1. CdHg3STe3 (Amm2), In dopant on a Cd site (In_Cd), 1 in 4: SG4 (remark: doubtful: it includes the strain energy of another functional's geometry) substitution energy 0.50 eV
2. Sc4Rh2CoZn (R-3m), Ir dopant on a Rh site (Ir_Rh), 1 in 8: HSE substitution energy -0.19 eV
3. As2O3, Si dopant on an As site (Si_As) (site 2 of 2) in a sheet, 1 in 8: PET-OMat-S (machine-learned potential) substitution energy -1.26 eV
4. alpha-Nb2C (Pnma), Ti dopant on a Nb site (Ti_Nb) (site 2 of 2), 1 in 16: r²SCAN substitution energy -0.08 eV
5. L12 Fe3Ga (Pm-3m), Hg dopant on a Ga site (Hg_Ga), 1 in 8: r²SCAN+rVV10 substitution energy 1.90 eV
6. Fr2KFeF6 (Fm-3m), Ag dopant on a K site (Ag_K), 1 in 4: GGA-PBEsol substitution energy 4.07 eV
7. Pt4S4Se3Te (Pm), Cl substituting for S (site 3 of 4), 1 in 8: rVV10 substitution energy 0.22 eV
8. wurtzite GaAs (P63mc), Sb dopant on a Ga site (Sb_Ga), 1 in 18: r²SCAN+D3(BJ) (remark: doubtful: it includes the strain energy of another functional's geometry) substitution energy 2.67 eV
9. Mn2Cl2BrI (Cm), In dopant on a Mn site (In_Mn) (next to 3 Br and 3 Cl), 1 in 8: HSE (remark: doubtful: it includes the strain energy of another functional's geometry) substitution energy 2.19 eV
10. Pd8InGa2 (Immm), Au dopant on a Pd site (Au_Pd) (next to 2 Ga, 2 In and 7 Pd), 1 in 24: r²SCAN+rVV10 (remark: doubtful: it includes the strain energy of another functional's geometry) substitution energy 0.11 eV
11. Bi5SbTe9 (P3m1), Zr dopant on a Bi site (Zr_Bi) (site 4 of 5), 1 in 15: r²SCAN+D3(BJ) substitution energy -1.33 eV
12. 1T-TiTe2 (P-3m1), Al substituting for Ti, 1 in 9: HSE06+D3(BJ) (remark: doubtful: it includes the strain energy of another functional's geometry) substitution energy 1.73 eV
13. SrTa4O11 (P6322), Au substituting for Ta (site 1 of 2), 1 in 8: HSE (remark: doubtful: it includes the strain energy of another functional's geometry) substitution energy 12.97 eV
14. Pd3In7 (Im-3m), Pt substituting for Pd, 1 in 12: BEEF-vdW (remark: doubtful: it includes the strain energy of another functional's geometry) substitution energy -0.11 eV
15. Ba2CuO3 (Immm), Ta substituting for Cu, 1 in 5: r²SCAN+rVV10+SOC (remark: doubtful: it includes the strain energy of another functional's geometry) substitution energy -3.80 eV
16. Ni2B (I4/mcm), Hf substituting for Ni, 1 in 16: r²SCAN substitution energy -0.01 eV
17. tetragonal WO3 (P4/ncc), Ag substituting for W, 1 in 8: HSE (remark: doubtful: the cell isn't fully relaxed) substitution energy 16.37 eV
18. BaPd4Bi2 (P42/mnm), In dopant on a Bi site (In_Bi), 1 in 8: HSE substitution energy -0.12 eV
19. MgIn8 (I4/mmm), Zn substituting for Mg, 1 in 4: PET-MAD-S 1.6 (machine-learned potential) (remark: doubtful: it relaxed to a cell whose proportions differ from the given one's by over 8%) substitution energy 0.56 eV
20. SrAl12 (C2/m), Ge dopant on an Al site (Ge_Al) (site 3 of 3), 1 in 24: r²SCAN substitution energy 0.28 eV
21. Ti6Rh7Al16 (Fm-3m), Co dopant on a Rh site (Co_Rh) (site 1 of 2), 1 in 7: LDA substitution energy 0.87 eV
22. ScZnGaO4 (R3m), P dopant on an O site (P_O) (next to 3 Sc and 1 Zn), 1 in 16: r²SCAN substitution energy 7.02 eV
23. Cu2CdSiS3Te (Cm), P substituting for S (site 1 of 2), 1 in 12: PBEsol+D3(BJ) (remark: doubtful: it includes the strain energy of another functional's geometry) substitution energy 1.45 eV
24. MoSi2-type Au2Al, Pb dopant on an Al site (Pb_Al), 1 in 9: AM05 (remark: doubtful: it includes the strain energy of another functional's geometry) substitution energy 2.46 eV